Simulation summary

1. CsTaP₂ [C2/c], (130) facet: r²SCAN surface energy 0.18 J/m2